First-principles data

When Zr2Co12P7 (P-6) is calculated with r2SCAN, the G is 119 GPa and the Young's modulus is 305 GPa.